Relaxed structures from a DFT study of interstitial W in InAl3P4 (P-43m)

They can include metastable forms and reference structures, such as a clean host or a free molecule. Learned potentials proposed many of the starting structures, and made any amorphous part.

A periodic cell (Al18In6P24W, charge +4, atomic moments summing to 1.4 μB), relaxed in r2SCAN with forces of up to 0.11 eV/Å left:
49
Lattice="-5.5794 -5.5794 5.5794 -5.5794 5.5794 5.5794 -5.5794 0 -11.1589" pbc="T T T"
P -7.004 1.406 -7.065
Al -8.348 -2.624 -5.612
In -5.564 -0.004 -5.558
Al -8.355 2.614 -5.586
P -9.678 -4.188 -4.14
P -7.009 -1.453 -4.112
P -9.71 1.405 -4.12
Al -5.568 -2.787 -2.778
Al -8.316 0.012 -2.799
Al -2.827 -0.003 -2.796
Al -11.059 2.83 -2.846
Al -11.235 -2.714 -2.747
Al -5.465 2.733 -2.722
P -9.641 -1.498 -1.512
P -4.134 -1.439 -1.456
P -12.645 1.453 -1.45
P -7.025 1.486 -1.472
P -7.009 -4.116 -1.445
P -15.229 -1.417 -1.427
P -9.709 4.087 -1.406
Al -8.329 -2.795 0.014
W -13.943 0.008 -0.008
In -10.903 0.003 -0.014
In -5.581 0.007 -0.004
In -0.276 -0.019 0.017
Al -8.319 2.79 0.019
P -9.694 -4.112 1.426
P -12.654 -1.432 1.422
P -7.034 -1.438 1.449
P -9.656 1.487 1.489
P -4.122 1.474 1.469
P -7.036 4.16 1.467
Al -5.683 2.719 2.711
Al -5.6 -2.783 2.77
Al -8.335 -0.002 2.794
Al -2.832 -0.001 2.797
Al -13.952 -0.011 2.968
P -7.081 -4.097 4.092
P -9.69 -1.423 4.119
P -4.165 -1.449 4.109
P -7.046 1.475 4.148
In -5.595 0.01 5.548
Al -8.406 -2.785 5.569
In -11.162 -0.02 5.572
Al -8.419 2.784 5.558
P -7.031 -1.463 6.991
P -9.748 1.471 7.01
P -7.096 4.051 7.095
Al -8.373 0.027 8.193

A periodic cell (Al18In6P24W, charge +2, atomic moments summing to 1.5 μB), relaxed in r2SCAN with forces of up to 0.17 eV/Å left:
49
Lattice="-5.5794 -5.5794 5.5794 -5.5794 5.5794 5.5794 -5.5794 0 -11.1589" pbc="T T T"
P -7.026 -1.445 -9.664
P -7.032 1.465 -7.02
Al -8.514 -2.644 -5.704
In -5.587 0.009 -5.565
Al -8.4 2.803 -5.59
P -9.649 -4.117 -4.145
P -7.035 -1.516 -4.125
P -12.615 -1.429 -4.104
P -9.72 1.459 -4.115
Al -11.175 -2.805 -2.816
Al -8.357 0.016 -2.81
Al -2.766 0.05 -2.774
Al -11.177 2.785 -2.759
Al -13.98 -0.009 -2.749
Al -5.484 -2.65 -2.616
P -9.615 -1.545 -1.552
P -7.002 -4.113 -1.471
P -4.067 -1.354 -1.365
P -7.063 1.466 -1.445
P -9.751 4.094 -1.403
P -12.652 1.47 -1.348
In -11.039 -0.218 -0.157
Al -8.36 -2.803 0.02
In -5.61 0.048 0.045
Al -8.403 2.788 0.028
W -12.582 1.422 1.423
P -9.719 -4.116 1.47
P -12.631 -1.429 1.464
P -7.08 -1.428 1.453
P -9.843 1.468 1.474
P -4.136 1.494 1.464
P -7.072 4.134 1.466
Al -11.159 -2.772 2.825
Al -5.619 -2.773 2.777
Al -8.434 -0.001 2.81
Al -2.786 0.051 2.77
Al -5.613 2.794 2.792
Al -14.001 -0.11 2.896
P -9.703 -1.469 4.144
P -4.205 -1.349 4.056
P -7.097 1.48 4.112
P -4.146 4.106 4.121
P -7.011 -4.1 4.159
Al -8.364 -2.777 5.602
In -11.134 -0.04 5.603
In -5.639 0.051 5.582
Al -8.365 2.799 5.622
In -5.571 5.544 5.571
P -9.716 1.467 7.059

A periodic cell (Al18In6P24W), relaxed in r2SCAN with forces of up to 0.19 eV/Å left:
49
Lattice="-5.5794 -5.5794 5.5794 -5.5794 5.5794 5.5794 -5.5794 0 -11.1589" pbc="T T T"
Al -8.358 0.019 -8.375
P -7.033 1.463 -7.023
Al -8.45 -2.724 -5.648
In -5.588 -0.014 -5.564
Al -8.367 2.817 -5.571
In -11.129 5.558 -5.578
P -9.675 -4.135 -4.121
P -12.612 -1.455 -4.117
P -7.038 -1.495 -4.123
P -9.708 1.46 -4.12
P -12.606 4.119 -4.107
Al -11.156 -2.821 -2.815
Al -13.957 -0.007 -2.769
Al -8.339 0.002 -2.826
Al -2.77 0.019 -2.797
Al -11.179 2.764 -2.763
Al -5.509 -2.722 -2.715
P -7.018 -4.131 -1.485
P -9.63 -1.522 -1.535
P -7.043 1.466 -1.463
P -4.087 -1.411 -1.421
P -12.655 1.461 -1.41
P -9.734 4.086 -1.421
In -11.023 -0.138 -0.148
Al -8.344 -2.823 -0.014
In -5.595 0.018 0.004
Al -8.389 2.769 0.019
P -7.05 -1.453 1.442
W -12.574 1.402 1.412
P -9.702 -4.118 1.454
P -12.626 -1.405 1.467
P -9.753 1.461 1.476
P -4.125 1.462 1.454
P -7.041 4.119 1.451
Al -11.161 -2.762 2.782
Al -5.594 -2.792 2.769
Al -8.401 -0.004 2.785
Al -5.588 2.785 2.789
Al -14.021 -0.067 2.868
P -7.012 -4.126 4.132
P -9.689 -1.475 4.124
P -4.162 -1.413 4.087
P -7.056 1.457 4.118
P -4.126 4.105 4.115
Al -8.359 -2.795 5.581
In -11.147 -0.022 5.558
In -5.599 0.018 5.586
Al -8.359 2.789 5.597
P -9.706 1.449 7.033

A periodic cell (Al18In6P24W, charge -2), relaxed in r2SCAN with forces of up to 0.10 eV/Å left:
49
Lattice="-5.5794 -5.5794 5.5794 -5.5794 5.5794 5.5794 -5.5794 0 -11.1589" pbc="T T T"
P -7.037 1.447 -7.024
Al -8.488 -2.729 -5.636
Al -8.348 2.81 -5.557
In -11.139 5.556 -5.579
In -5.606 -0.016 -5.546
P -9.67 -4.137 -4.14
P -12.603 -1.457 -4.106
P -7.054 -1.535 -4.103
P -9.701 1.453 -4.118
P -12.589 4.106 -4.094
Al -11.148 -2.872 -2.811
Al -8.347 -0.003 -2.815
Al -2.748 0.02 -2.785
Al -5.516 -2.722 -2.68
Al -11.17 2.707 -2.724
P -6.992 -4.131 -1.494
P -9.621 -1.585 -1.547
P -7.044 1.463 -1.467
P -4.074 -1.376 -1.407
P -12.708 1.471 -1.394
P -9.744 4.064 -1.406
In -10.932 -0.024 -0.242
Al -8.35 -2.877 -0.028
In -5.598 0.024 0.017
Al -8.422 2.718 0.017
P -7.067 -1.461 1.432
P -12.602 -1.378 1.436
W -12.572 1.358 1.409
P -4.118 1.487 1.442
P -7.053 4.111 1.439
P -9.701 -4.134 1.46
P -9.771 1.474 1.525
Al -11.179 -2.764 2.758
Al -5.581 -2.753 2.758
Al -8.398 -0.005 2.794
Al -2.783 0.02 2.76
Al -5.587 2.815 2.782
Al -14.04 -0.053 2.89
P -6.996 -4.103 4.124
P -9.694 -1.475 4.118
P -4.165 -1.377 4.072
P -7.053 1.475 4.113
P -4.126 4.102 4.12
Al -8.35 -2.763 5.573
In -11.147 -0.025 5.567
In -5.609 0.026 5.584
Al -8.351 2.827 5.594
P -9.7 1.463 7.024
Al -8.392 -0.009 8.386

A periodic cell (Al18In6P24W, charge -2, atomic moments summing to 1.3 μB), relaxed in r2SCAN:
49
Lattice="-5.5794 -5.5794 5.5794 -5.5794 5.5794 5.5794 -5.5794 0 -11.1589" pbc="T T T"
P -7.041 -1.466 -9.683
Al -8.372 0.013 -8.352
P -7.064 1.481 -7.005
Al -8.365 -2.748 -5.585
In -11.162 0.007 -5.557
In -5.576 0.005 -5.61
Al -8.367 2.906 -5.586
P -9.675 1.484 -4.162
P -9.697 -4.035 -4.082
P -12.632 -1.433 -4.102
P -7.015 -1.431 -4.129
Al -11.202 -2.802 -2.787
Al -13.976 0.007 -2.756
Al -8.364 0.019 -2.814
Al -2.768 -0.011 -2.8
Al -11.111 2.777 -2.796
P -7.004 -4.123 -1.469
P -9.688 -1.465 -1.481
P -4.11 -1.464 -1.468
P -7.014 1.444 -1.46
P -12.623 1.554 -1.508
P -9.684 4.147 -1.483
Al -8.351 -2.79 -0.028
In -11.14 -0.074 0.02
W -13.947 0.031 0
In -5.577 -0.023 -0.009
Al -8.376 2.791 -0.042
P -9.658 -4.149 1.427
P -9.696 1.447 1.428
P -7.05 4.109 1.428
P -7.041 -1.458 1.46
P -4.141 1.437 1.452
P -12.576 -1.537 1.603
Al -11.094 -2.817 2.778
Al -5.582 -2.79 2.813
Al -13.917 0.014 2.762
Al -8.387 -0.01 2.791
Al -11.153 2.787 2.76
Al -5.639 2.759 2.793
P -4.173 4.047 3.98
P -7.045 -4.128 4.141
P -9.681 -1.471 4.144
P -4.142 -1.432 4.125
P -7.078 1.432 4.145
In -5.608 5.513 5.542
Al -8.361 -2.788 5.617
In -11.153 -0.012 5.577
Al -8.383 2.787 5.606
P -9.727 1.456 7.05

A periodic cell (Al18In6P24W, charge +6), relaxed in r2SCAN:
49
Lattice="-5.5794 -5.5794 5.5794 -5.5794 5.5794 5.5794 -5.5794 0 -11.1589" pbc="T T T"
P -7.103 -1.515 -9.627
P -7.001 1.401 -7.048
Al -8.355 -2.548 -5.573
Al -8.355 2.58 -5.572
In -5.548 0.02 -5.532
P -9.619 -4.206 -4.187
P -6.98 -1.436 -4.089
P -9.714 1.404 -4.093
Al -11.007 2.917 -2.894
Al -5.545 -2.773 -2.759
Al -8.297 0.023 -2.785
Al -2.818 0.001 -2.785
Al -11.283 -2.668 -2.675
Al -5.389 2.675 -2.637
P -9.609 -1.517 -1.519
P -7.022 1.5 -1.462
P -6.978 -4.09 -1.424
P -15.201 -1.378 -1.367
P -4.119 -1.425 -1.446
P -12.67 1.379 -1.38
P -9.705 4.109 -1.392
Al -8.302 -2.785 0.04
W -13.932 0.015 0.002
In -10.804 -0.01 0.01
In -5.565 0.015 0.005
In -0.325 -0.008 0.002
Al -8.308 2.804 0.027
P -9.675 -4.1 1.434
P -12.672 -1.376 1.383
P -7.013 -1.42 1.459
P -9.636 1.507 1.511
P -4.11 1.498 1.478
P -7.036 4.182 1.464
Al -5.742 2.677 2.653
Al -5.594 -2.771 2.773
Al -8.314 0.003 2.803
Al -2.836 0.021 2.801
Al -13.91 0.004 3.033
P -7.077 -4.072 4.085
P -9.672 -1.401 4.131
P -4.154 -1.44 4.103
P -7.036 1.484 4.165
In -5.581 0.021 5.544
Al -8.401 -2.775 5.569
In -11.144 -0.019 5.583
Al -8.411 2.793 5.557
P -7.005 -1.467 6.985
P -9.739 1.488 7.02
Al -8.379 0.005 8.141

A periodic cell (Al18In6P24W, charge -1, atomic moments summing to 0.2 μB), relaxed in r2SCAN with forces of up to 0.13 eV/Å left:
49
Lattice="-5.5794 -5.5794 5.5794 -5.5794 5.5794 5.5794 -5.5794 0 -11.1589" pbc="T T T"
P -7.032 1.456 -7.023
Al -8.466 -2.729 -5.645
In -5.595 -0.014 -5.556
Al -8.359 2.811 -5.564
In -11.133 5.56 -5.576
P -9.671 -4.132 -4.13
P -12.609 -1.455 -4.113
P -7.043 -1.515 -4.116
P -9.706 1.456 -4.119
P -12.6 4.115 -4.102
Al -11.152 -2.844 -2.815
Al -13.964 -0.008 -2.771
Al -8.338 0.002 -2.825
Al -2.76 0.02 -2.792
Al -5.51 -2.725 -2.701
Al -11.177 2.74 -2.748
P -7.007 -4.128 -1.49
P -9.623 -1.549 -1.543
P -7.044 1.465 -1.465
P -4.081 -1.394 -1.416
P -12.674 1.461 -1.404
P -9.739 4.073 -1.413
In -10.991 -0.105 -0.181
Al -8.345 -2.848 -0.02
In -5.596 0.021 0.01
Al -8.401 2.747 0.021
P -7.057 -1.456 1.438
W -12.573 1.38 1.411
P -4.122 1.476 1.447
P -7.045 4.117 1.446
P -9.702 -4.125 1.456
P -12.622 -1.396 1.459
P -9.759 1.463 1.494
Al -11.169 -2.766 2.771
Al -5.588 -2.772 2.765
Al -8.399 -0.005 2.789
Al -2.781 0.022 2.772
Al -5.588 2.799 2.787
Al -14.033 -0.057 2.882
P -7.004 -4.115 4.128
P -9.692 -1.474 4.121
P -4.161 -1.396 4.079
P -7.056 1.466 4.117
P -4.127 4.104 4.119
Al -8.355 -2.779 5.576
In -11.149 -0.021 5.56
In -5.604 0.021 5.584
Al -8.358 2.808 5.596
P -9.705 1.455 7.029

A periodic cell (Al18In6P24W, charge +1, atomic moments summing to 0.8 μB), relaxed in r2SCAN with forces of up to 0.18 eV/Å left:
49
Lattice="-5.5794 -5.5794 5.5794 -5.5794 5.5794 5.5794 -5.5794 0 -11.1589" pbc="T T T"
P -7.045 -1.457 -9.665
P -7.036 1.475 -7.024
Al -8.476 -2.644 -5.628
In -5.584 0.024 -5.563
Al -8.392 2.811 -5.573
In -11.148 5.542 -5.564
P -9.673 -4.125 -4.128
P -7.041 -1.456 -4.117
P -12.623 -1.431 -4.107
P -9.736 1.474 -4.106
Al -11.169 -2.797 -2.821
Al -8.362 0.032 -2.81
Al -2.768 0.042 -2.774
Al -5.523 -2.645 -2.692
Al -13.972 -0.004 -2.744
Al -11.201 2.782 -2.739
P -7.007 -4.124 -1.487
P -9.62 -1.531 -1.543
P -4.085 -1.382 -1.395
P -7.061 1.477 -1.442
P -9.751 4.1 -1.405
P -12.659 1.46 -1.343
In -11.034 -0.2 -0.137
Al -8.337 -2.803 -0.001
In -5.605 0.039 0.025
Al -8.411 2.788 0.037
W -12.586 1.421 1.423
P -9.699 -4.105 1.464
P -12.629 -1.422 1.467
P -7.058 -1.44 1.454
P -9.817 1.462 1.474
P -4.137 1.483 1.465
P -7.065 4.13 1.466
Al -11.161 -2.767 2.807
Al -5.606 -2.782 2.785
Al -8.426 -0.003 2.79
Al -2.792 0.039 2.785
Al -5.608 2.794 2.795
Al -14.017 -0.102 2.867
P -9.701 -1.468 4.136
P -4.184 -1.381 4.086
P -7.087 1.47 4.112
P -4.144 4.107 4.127
P -7.011 -4.109 4.163
Al -8.369 -2.779 5.599
In -11.15 -0.033 5.585
In -5.628 0.042 5.586
Al -8.372 2.793 5.611
P -9.716 1.459 7.053

A periodic cell (Al18In6P24W, charge +3, atomic moments summing to 2.3 μB), relaxed in r2SCAN with forces of up to 0.15 eV/Å left:
49
Lattice="-5.5794 -5.5794 5.5794 -5.5794 5.5794 5.5794 -5.5794 0 -11.1589" pbc="T T T"
P -7.032 -1.442 -9.652
P -7.041 1.473 -7
Al -8.538 -2.64 -5.702
In -5.584 0.03 -5.56
Al -8.411 2.829 -5.583
P -9.65 -4.147 -4.129
P -7.038 -1.516 -4.123
P -12.61 -1.428 -4.101
P -9.72 1.469 -4.115
Al -11.188 -2.806 -2.806
Al -8.362 0.036 -2.813
Al -2.765 0.056 -2.773
Al -11.191 2.775 -2.764
Al -5.447 -2.642 -2.634
P -9.592 -1.561 -1.575
P -7.002 -4.146 -1.505
P -7.053 1.474 -1.462
P -4.058 -1.353 -1.361
P -9.788 4.056 -1.367
P -12.661 1.447 -1.335
In -10.982 -0.198 -0.193
Al -8.355 -2.809 0.013
In -5.601 0.057 0.038
Al -8.382 2.781 0.029
P -7.069 -1.433 1.434
W -12.582 1.418 1.42
P -9.719 -4.105 1.468
P -12.626 -1.349 1.465
P -9.825 1.447 1.473
P -4.136 1.494 1.467
P -7.074 4.143 1.461
Al -5.621 -2.778 2.773
Al -11.15 -2.749 2.825
Al -8.41 -0.021 2.819
Al -2.794 0.056 2.781
Al -5.616 2.793 2.785
Al -14.084 -0.128 2.942
P -9.69 -1.472 4.146
P -4.217 -1.35 4.057
P -7.094 1.482 4.107
P -4.157 4.106 4.119
P -7.013 -4.095 4.162
Al -8.361 -2.781 5.61
In -11.11 -0.05 5.609
In -5.643 0.059 5.581
Al -8.358 2.796 5.624
In -5.592 5.531 5.557
P -9.713 1.472 7.058
Al -8.421 -0.024 8.4

A periodic cell (Al18In6P24W, charge +5, atomic moments summing to 0.7 μB), relaxed in r2SCAN:
49
Lattice="-5.5794 -5.5794 5.5794 -5.5794 5.5794 5.5794 -5.5794 0 -11.1589" pbc="T T T"
P -7.013 1.399 -7.067
Al -8.355 -2.594 -5.587
In -5.567 0.006 -5.551
Al -8.361 2.596 -5.589
P -9.661 -4.201 -4.161
P -7.002 -1.446 -4.1
P -9.714 1.405 -4.107
Al -11.044 2.873 -2.868
Al -5.568 -2.783 -2.766
Al -8.314 0.014 -2.792
Al -2.83 -0.002 -2.798
Al -11.268 -2.704 -2.735
Al -5.444 2.701 -2.682
P -9.632 -1.523 -1.529
P -4.13 -1.437 -1.457
P -7.033 1.489 -1.465
P -7.004 -4.109 -1.436
P -15.224 -1.398 -1.409
P -12.657 1.4 -1.417
P -9.711 4.094 -1.398
Al -8.323 -2.794 0.025
W -13.944 0.011 -0.001
In -10.844 -0.012 -0.014
In -5.578 0.004 -0.004
In -0.311 -0.033 -0.014
Al -8.324 2.791 0.025
P -9.697 -4.107 1.425
P -12.67 -1.403 1.388
P -7.027 -1.435 1.45
P -9.658 1.49 1.502
P -4.125 1.484 1.466
P -7.042 4.167 1.462
Al -5.714 2.698 2.684
Al -5.595 -2.782 2.763
Al -8.33 -0.008 2.794
Al -2.84 0.006 2.788
Al -13.954 0.006 2.991
P -7.083 -4.086 4.078
P -4.153 -1.455 4.099
P -9.691 -1.417 4.12
P -7.044 1.469 4.15
In -5.583 0.008 5.539
Al -8.417 2.782 5.549
Al -8.409 -2.787 5.561
In -11.157 -0.019 5.577
P -7.024 -1.469 6.972
P -9.737 1.475 7.013
P -7.104 4.053 7.097
Al -8.378 0.004 8.168

A periodic cell (Al18In6P24W, charge +4, atomic moments summing to 1.6 μB), relaxed in r2SCAN with forces of up to 0.11 eV/Å left:
49
Lattice="-5.5794 -5.5794 5.5794 -5.5794 5.5794 5.5794 -5.5794 0 -11.1589" pbc="T T T"
P -7.034 -1.45 -9.648
P -7.041 1.47 -7.008
Al -8.524 -2.593 -5.682
In -5.569 0.051 -5.57
Al -8.419 2.82 -5.589
P -9.603 -4.142 -4.127
P -7.028 -1.496 -4.126
P -12.61 -1.414 -4.102
P -9.73 1.467 -4.118
Al -11.208 -2.798 -2.815
Al -8.366 0.049 -2.813
Al -2.76 0.063 -2.767
Al -11.189 2.778 -2.763
Al -5.475 -2.593 -2.631
P -9.576 -1.584 -1.597
P -6.992 -4.145 -1.532
P -7.06 1.472 -1.452
P -4.045 -1.352 -1.356
P -9.788 4.055 -1.365
P -12.652 1.436 -1.302
In -10.987 -0.246 -0.203
Al -8.35 -2.806 0.024
In -5.601 0.058 0.042
Al -8.388 2.787 0.036
P -7.067 -1.432 1.434
W -12.578 1.402 1.412
P -9.713 -4.102 1.474
P -12.613 -1.366 1.45
P -9.873 1.434 1.464
P -4.132 1.501 1.47
P -7.084 4.148 1.463
Al -11.15 -2.757 2.836
Al -5.623 -2.779 2.777
Al -8.418 -0.031 2.816
Al -2.792 0.056 2.773
Al -5.628 2.794 2.779
Al -14.063 -0.16 2.936
P -4.211 -1.35 4.047
P -9.698 -1.472 4.148
P -7.104 1.481 4.093
P -4.161 4.103 4.124
P -7.011 -4.085 4.175
Al -8.361 -2.771 5.617
In -11.104 -0.058 5.624
In -5.644 0.059 5.569
Al -8.357 2.784 5.623
In -5.607 5.52 5.559
P -9.713 1.476 7.065
Al -8.428 -0.027 8.404

A periodic cell (Al18In6P24W, charge -2, atomic moments summing to 0.5 μB), relaxed in r2SCAN with forces of up to 0.11 eV/Å left:
49
Lattice="-5.5794 -5.5794 5.5794 -5.5794 5.5794 5.5794 -5.5794 0 -11.1589" pbc="T T T"
Al -8.355 0.029 -8.377
P -7.025 1.461 -7.02
Al -8.461 -2.712 -5.643
In -5.592 -0.037 -5.56
Al -8.36 2.821 -5.568
P -9.663 -4.136 -4.125
P -7.04 -1.515 -4.117
P -12.609 -1.45 -4.113
P -9.706 1.457 -4.121
P -12.605 4.118 -4.1
Al -11.149 -2.834 -2.821
Al -13.953 -0.002 -2.755
Al -8.336 -0.008 -2.829
Al -2.767 0.03 -2.793
Al -5.511 -2.715 -2.702
Al -11.185 2.745 -2.748
P -9.609 -1.552 -1.553
P -7.012 -4.134 -1.496
P -7.043 1.465 -1.467
P -4.08 -1.391 -1.417
P -12.662 1.462 -1.389
P -9.736 4.063 -1.418
In -11.012 -0.161 -0.172
Al -8.337 -2.841 -0.021
In -16.704 -0.018 0.01
In -5.594 0.027 0.006
Al -8.402 2.751 0.027
P -9.703 -4.121 1.449
P -7.054 -1.453 1.438
W -12.57 1.387 1.408
P -7.046 4.123 1.448
P -12.627 -1.401 1.468
P -9.777 1.459 1.476
P -4.124 1.478 1.453
Al -11.162 -2.758 2.774
Al -5.588 -2.779 2.771
Al -8.414 0.003 2.774
Al -5.594 2.792 2.788
Al -14.03 -0.075 2.88
P -7.004 -4.116 4.134
P -9.685 -1.472 4.12
P -4.161 -1.39 4.078
P -7.068 1.467 4.115
P -4.129 4.105 4.115
Al -8.355 -2.787 5.579
In -11.148 -0.016 5.552
In -5.604 0.029 5.579
Al -8.365 2.801 5.598
P -9.706 1.453 7.039

A periodic cell (Al36In12P48W, charge +2, atomic moments summing to 1.5 μB), relaxed in r2SCAN:
97
Lattice="5.5794 11.1589 5.5794 5.5794 5.5794 -11.1589 -5.5794 11.1589 -5.5794" pbc="T T T"
Al 2.776 22.28 -13.922
Al 2.725 16.631 -13.832
P 4.1 12.63 -12.63
P 1.403 15.229 -12.555
In 5.553 11.199 -11.155
Al 2.787 13.923 -11.123
In -0.012 16.742 -11.117
Al 2.772 19.552 -11.148
In 5.563 22.357 -11.119
P 4.15 9.675 -9.728
P 1.437 12.594 -9.679
P 7.044 12.59 -9.689
P -1.465 15.258 -9.687
P 4.122 15.277 -9.698
P 1.46 18.201 -9.696
P 7.026 18.18 -9.697
P 4.128 20.858 -9.699
Al 5.601 8.375 -8.352
Al 2.841 11.16 -8.415
Al 5.58 13.935 -8.36
Al 2.796 16.743 -8.368
Al 8.364 16.713 -8.367
Al 5.577 19.518 -8.363
Al 2.778 22.302 -8.366
Al 5.557 25.083 -8.376
Al -2.797 11.136 -8.34
Al -0.003 13.946 -8.335
P 1.572 9.577 -7.161
P 4.145 7 -7.058
P 7.017 9.705 -7.012
P 4.097 12.615 -7.026
P 1.454 15.283 -7.041
P 7.03 15.263 -7.037
P 4.115 18.194 -7.03
P 1.447 20.856 -7.029
P 7.033 20.854 -7.034
P 4.113 23.757 -7.04
P -1.465 12.612 -6.922
In 0.162 10.931 -5.764
Al -2.933 14.08 -5.705
Al 2.846 8.321 -5.574
In 5.56 11.176 -5.561
Al 2.744 13.945 -5.579
Al 8.366 13.938 -5.584
In -0.005 16.717 -5.591
In 5.56 16.707 -5.598
Al 2.776 19.522 -5.575
Al 8.363 19.509 -5.59
In 5.574 22.307 -5.584
Al 2.788 25.09 -5.581
W -1.412 12.563 -4.165
P 1.447 7.052 -4.141
P 4.102 9.711 -4.117
P -1.455 9.754 -4.133
P -4.06 12.629 -4.134
P 1.317 12.61 -4.119
P 7.038 12.611 -4.12
P -1.464 15.201 -4.123
P 4.103 15.253 -4.127
P 9.715 15.278 -4.135
P 1.439 18.175 -4.126
P 7.04 18.151 -4.15
P 4.118 20.862 -4.118
Al 5.565 19.469 -2.855
Al 2.8 5.606 -2.825
Al 0.006 8.376 -2.779
Al 5.574 8.375 -2.782
Al 2.744 11.144 -2.775
Al 5.575 13.935 -2.791
Al 8.364 16.707 -2.796
Al 2.814 16.755 -2.81
Al -0.015 19.509 -2.8
Al 0.081 14.065 -2.614
P 1.374 4.2 -1.544
P 4.118 7.027 -1.455
P -1.459 12.637 -1.474
P 4.104 12.604 -1.471
P 7.03 15.265 -1.452
P -1.465 18.178 -1.466
P 4.132 18.201 -1.459
P 1.442 20.841 -1.461
P 1.45 9.682 -1.439
P 1.526 15.356 -1.378
Al 2.794 8.348 0.016
In 0.006 11.136 0.006
In 5.574 11.152 -0.001
Al 2.806 13.917 0.027
In 5.583 16.73 -0.01
Al 2.783 19.532 -0.02
In 0.008 22.303 -0.016
P 4.127 15.278 1.447
P 4.122 9.694 1.452
P 7.049 12.598 1.467
P 1.481 18.211 1.471
Al 5.552 13.915 2.757
Al 2.788 16.719 2.789
P 4.122 12.601 4.121

A periodic cell (Al36In12P48W), relaxed in r2SCAN:
97
Lattice="5.5794 11.1589 5.5794 5.5794 5.5794 -11.1589 -5.5794 11.1589 -5.5794" pbc="T T T"
Al 2.708 16.668 -13.864
Al 2.781 22.282 -13.938
P 1.412 15.237 -12.565
In 5.569 11.184 -11.157
Al 2.779 19.531 -11.186
Al 2.798 13.93 -11.142
In -0.009 16.741 -11.13
In 5.566 22.343 -11.141
P 4.145 9.681 -9.717
P 1.453 12.604 -9.694
P -1.454 15.26 -9.689
P 4.13 15.288 -9.71
P 1.465 18.203 -9.701
P 4.12 20.852 -9.713
Al 5.616 8.368 -8.361
Al 2.833 11.161 -8.409
Al 5.584 13.947 -8.376
Al 2.789 16.735 -8.374
Al -0.001 19.517 -8.36
Al 5.58 19.523 -8.376
Al 2.786 22.3 -8.371
Al 5.568 25.087 -8.375
Al -2.773 11.155 -8.337
Al -0.003 13.928 -8.333
P 4.139 7.017 -7.054
P 1.551 9.602 -7.128
P 7.012 9.72 -7.013
P -1.468 12.627 -6.977
P 4.113 12.625 -7.043
P 1.46 15.279 -7.043
P 7.036 15.273 -7.036
P 4.118 18.197 -7.043
P 1.453 20.855 -7.033
P 7.036 20.856 -7.038
P 4.112 23.763 -7.04
In 0.16 11.006 -5.735
In 0.002 5.583 -5.585
Al 2.835 8.322 -5.566
Al -2.774 8.403 -5.57
In -5.542 11.166 -5.572
In 5.564 11.177 -5.568
Al 2.753 13.933 -5.576
Al 8.374 13.944 -5.582
Al -2.866 14.029 -5.641
In -0.007 16.699 -5.573
In 5.569 16.723 -5.595
Al 2.782 19.518 -5.577
Al 8.374 19.517 -5.59
In 5.58 22.314 -5.584
Al 2.789 25.097 -5.574
W -1.411 12.567 -4.171
P 1.455 7.041 -4.123
P 4.122 9.699 -4.119
P -1.469 9.768 -4.111
P -4.083 12.628 -4.103
P 1.399 12.628 -4.108
P 7.041 12.617 -4.116
P -1.473 15.248 -4.106
P 4.116 15.267 -4.135
P 9.717 15.28 -4.135
P 1.45 18.182 -4.124
P 7.046 18.166 -4.142
P 4.122 20.858 -4.126
Al 2.797 5.582 -2.802
Al -0.007 8.403 -2.804
Al 2.758 11.156 -2.803
Al 5.575 13.944 -2.791
Al 2.804 16.743 -2.799
Al 8.374 16.715 -2.793
Al 0.002 19.521 -2.789
Al 5.568 19.483 -2.836
Al 0.063 14.027 -2.71
P 1.408 4.159 -1.497
P -1.459 7.048 -1.475
P 1.457 9.697 -1.456
P -1.478 12.635 -1.494
P 4.116 12.606 -1.471
P 7.033 15.273 -1.452
P -1.467 18.19 -1.469
P 4.122 18.204 -1.457
P 1.459 20.855 -1.458
P 4.12 7.023 -1.45
P 1.494 15.324 -1.406
Al 2.788 8.361 0.001
In -0.011 11.167 -0.036
In 5.578 11.155 -0.002
Al 2.804 13.931 0.012
P 4.128 9.692 1.45
P 4.129 15.281 1.45
P 1.467 7.026 1.465
P 1.454 12.604 1.454
P 7.049 12.599 1.464
P 1.475 18.206 1.458
Al 2.791 11.142 2.784
Al 5.568 13.929 2.772
Al 2.792 16.732 2.788
P 4.125 12.601 4.118
